{"formula": "O3(ads) → O2(ads) + O(ads) on Rh(111) at a CO precoverage of 9.9 nm⁻²", "case": "1.01 nm² cell", "xc": "harmonic transition-state theory on rev-vdW-DF2", "remark": "this method missed its lab check on clean surfaces' barriers", "log10 of the backward rate constant in s⁻¹ (300 °C, per site at unit coverages)": -2.6, "log10 of the reaction probability per collision from the gas (300 °C, if the layer doesn't block it)": 0.0}
{"formula": "decomposition of adsorbed SiI3OCH3 to adsorbed SiI2OCH3 and adsorbed I on silicon-terminated HfSi(210) (indexed with b < c < a)", "xc": "harmonic transition-state theory on r²SCAN+rVV10//rev-vdW-DF2", "remark": "the same calculation in rev-vdW-DF2 missed its lab check on barriers; it probably has a faster way to split", "log10 of the backward rate constant in s⁻¹ (300 °C, per site at unit coverages)": 3.9, "log10 of the reaction probability per collision from the gas (300 °C)": 0.0}
{"formula": "reaction Si3H8* → SiH3SiH2* + SiH3* on Si-terminated CoSi2(111) precovered with 1.3 iPr-amd per nm²", "case": "1.49 nm² cell, iPr-amd: N,N'-diisopropylacetamidinate", "xc": "harmonic transition-state theory on RPBE//rev-vdW-DF2", "remark": "a lower path, on which other bonds change too, may exist; only an estimate, as no saddle converged", "log10 of the backward rate constant in s⁻¹ (300 °C, per site at unit coverages)": 0.7, "log10 of the reaction probability per collision from the gas (300 °C, if the layer doesn't block it)": -21.4}
{"formula": "reaction Ir(EtCp)(cod)* + O* → Ir(cyclo[CCH2CH2CHCHCH2CH2CH])(EtCp)* + OH* on Ir(100)", "case": "cod: 1,5-cyclooctadiene", "xc": "harmonic transition-state theory on rev-vdW-DF2", "remark": "this method missed its lab check on barriers; an adsorbate's ring lies on the surface, and has nearly left its metal", "log10 of the backward rate constant in s⁻¹ (300 °C, per site at unit coverages)": -32.6}
{"formula": "the reaction Si2H6* → 2 SiH3* on Ru(10-15) precovered with 2.4 Me-amd per nm²", "case": "1.69 nm² cell, Me-amd: N,N'-dimethylacetamidinate", "xc": "harmonic transition-state theory on optB88-vdW//rev-vdW-DF2", "remark": "the same calculation in rev-vdW-DF2 missed its lab check on clean surfaces' barriers; an adsorbed state may be short-lived; the barrier may be far too high, as the path may not begin at the reactant's lowest pose; only an estimate, as no saddle converged", "log10 of the backward rate constant in s⁻¹ (300 °C, per site at unit coverages)": 0.7}
{"formula": "formation of SiH3SiHSiH3* and H* from Si3H8* on the Co/Si-terminated CoSi(100) slab with CH2CHCH2 preadsorbed at a surface density of 3.4 nm⁻²", "case": "1.17 nm² cell", "xc": "harmonic transition-state theory on rev-vdW-DF2", "remark": "this method missed its lab check on clean surfaces' barriers; the layer rearranges into a higher form than its reference, and a lower one may exist", "log10 of the backward rate constant in s⁻¹ (300 °C, per site at unit coverages)": 9.8, "log10 of the reaction probability per collision from the gas (300 °C, if the layer doesn't block it)": 0.0}
{"formula": "the reaction H2* → 2 H* on Ru/Si-terminated CsCl-type RuSi(110) precovered with 8.2 Cl per nm²", "case": "0.97 nm² cell", "xc": "harmonic transition-state theory on r²SCAN+rVV10//rev-vdW-DF2", "remark": "the same calculation in rev-vdW-DF2 missed its lab check on clean surfaces' barriers; the surface itself rearranges; the layer rearranges into a lower form than its reference; the layer has a lower arrangement that the search missed; the search may have missed a lower arrangement of the layer", "log10 of the backward rate constant in s⁻¹ (300 °C, per site at unit coverages)": 8.4}
{"formula": "the reaction Si2H6* → SiH3SiH2* + H* on Ni-terminated δ-Ni2Si(100) (axes b < a < c) precovered with 5.7 CO per nm²", "case": "1.05 nm² cell", "xc": "harmonic transition-state theory on optB88-vdW//rev-vdW-DF2", "remark": "the same calculation in rev-vdW-DF2 missed its lab check on clean surfaces' barriers; the layer rearranges into a higher form than its reference, and a lower one may exist", "log10 of the backward rate constant in s⁻¹ (300 °C, per site at unit coverages)": 9.3}